Calculated properties

hexagonal AlCrTiC(11-20) (P-6m2), d_slab = 7.3 Å | DFT-PBEsol | density of electronic states g(E) within roughly 0.2 eV on either side of the Fermi level 0.720 states/eV per atom | spin polarisation near the Fermi level 9.84 % | largest local magnetic moment (spin contribution) 1.000 μ_B
Al2GaTi3, (100) surface slab, ~8 Å slab cut parallel to {112} of the tetragonal parent structure, with Sn occupying the outermost Al sites | WC+SOC | density of electronic states g(E) within roughly 0.2 eV on either side of the Fermi level 0.986 states/eV per atom
monoclinic PtFe(100) (C2/m), d_slab = 8.6 Å | DFT-PBEsol | density of electronic states g(E) within roughly 0.2 eV on either side of the Fermi level 0.900 states/eV per atom | spin polarisation near the Fermi level -55.01 % | largest local magnetic moment (spin contribution) 2.941 μ_B
rhombohedral Ni6W7(10-11) (R-3m), d_slab = 4.1 Å | DFT-r2SCAN | density of electronic states g(E) within roughly 0.2 eV on either side of the Fermi level 1.095 states/eV per atom
tetragonal NiV8 (I4/mmm) | DFT (LDA) | density of electronic states g(E) within roughly 0.2 eV on either side of the Fermi level 1.012 states/eV per atom
CaRhN (P4/mmm), (110) surface, 5.0 Å film | DFT-PBEsol | density of electronic states g(E) within roughly 0.2 eV on either side of the Fermi level 0.383 states/eV per atom
hexagonal PuCl3(0001) (P6_3/m), d_slab = 6.2 Å | DFT-r2SCAN (remark: doubtful) | density of electronic states g(E) within roughly 0.2 eV on either side of the Fermi level 0.892 states/eV per atom | spin polarisation near the Fermi level 100 %
orthorhombic Co5Ta(100) (Cmmm), d_slab = 3.6 Å | DFT-PBEsol | density of electronic states g(E) within roughly 0.2 eV on either side of the Fermi level 1.469 states/eV per atom | largest local magnetic moment (spin contribution) 1.496 μ_B
tetragonal RhIrGe4(110) (I4_1/amd), d_slab = 8.3 Å | DFT-PBEsol | density of electronic states g(E) within roughly 0.2 eV on either side of the Fermi level 0.546 states/eV per atom
rhombohedral VHf2S6 (R-3), freestanding sheet, 1-layer-thick film | rVV10 | density of electronic states g(E) within roughly 0.2 eV on either side of the Fermi level 0.516 states/eV per atom | spin polarisation near the Fermi level 99.27 % | largest local magnetic moment (spin contribution) 1.047 μ_B
tetragonal In2Ir3V(101) (P4/mmm), d_slab = 8.4 Å | DFT-r2SCAN | density of electronic states g(E) within roughly 0.2 eV on either side of the Fermi level 0.692 states/eV per atom
orthorhombic NiHfSi3(100) (Cmmm), d_slab = 3.9 Å | DFT-r2SCAN | density of electronic states g(E) within roughly 0.2 eV on either side of the Fermi level 0.426 states/eV per atom
LaScRhSi2 (I-4m2) | DFT-r2SCAN | density of electronic states g(E) within roughly 0.2 eV on either side of the Fermi level 0.487 states/eV per atom
tetragonal In5Ti4Sc (P4/mmm) | DFT-HSE06 (remark: doubtful) | density of electronic states g(E) within roughly 0.2 eV on either side of the Fermi level 0.308 states/eV per atom | spin polarisation near the Fermi level 27.88 % | largest local magnetic moment (spin contribution) 1.258 μ_B
TiSi2-type TiGe2(001), d_slab = 10.9 Å | WC | density of electronic states g(E) within roughly 0.2 eV on either side of the Fermi level 0.737 states/eV per atom
HfPtPdCu (I-4m2), (100) surface, 9.9 Å film | DFT (LDA) | density of electronic states g(E) within roughly 0.2 eV on either side of the Fermi level 0.683 states/eV per atom
orthorhombic Nb2TiSi6(001) (C222), d_slab = 6.6 Å | DFT-HSE06 | density of electronic states g(E) within roughly 0.2 eV on either side of the Fermi level 0.721 states/eV per atom
tetragonal Ga2InPtLa(100) (P4/nmm), d_slab = 8.8 Å | optB88-vdW | density of electronic states g(E) within roughly 0.2 eV on either side of the Fermi level 0.598 states/eV per atom
Al2In3Ti3, (10-10) surface slab, thickness t ≈ 13 Å (ordered-cell indices), Rh substitution at the outermost Al sites | DFT-HSE06 | density of electronic states g(E) within roughly 0.2 eV on either side of the Fermi level 0.405 states/eV per atom
rhombohedral Ir3La8(0001) (R-3), d_slab = 12.2 Å | DFT-r2SCAN | density of electronic states g(E) within roughly 0.2 eV on either side of the Fermi level 1.223 states/eV per atom
tetragonal GaNiFe2 (I4/mmm) | DFT-HSE06 | density of electronic states g(E) within roughly 0.2 eV on either side of the Fermi level 0.301 states/eV per atom | spin polarisation near the Fermi level -25.72 % | largest local magnetic moment (spin contribution) 3.056 μ_B
orthorhombic NiIrY2(110) (Amm2), d_slab = 8.4 Å | DFT-PBEsol | density of electronic states g(E) within roughly 0.2 eV on either side of the Fermi level 0.527 states/eV per atom
cubic WSTe(001) (F-43m), d_slab = 10.2 Å | r2SCAN+SOC | density of electronic states g(E) within roughly 0.2 eV on either side of the Fermi level 0.513 states/eV per atom
IrSr2, (110) surface slab, ca. 8 Å thick | DFT-r2SCAN | density of electronic states g(E) within roughly 0.2 eV on either side of the Fermi level 0.778 states/eV per atom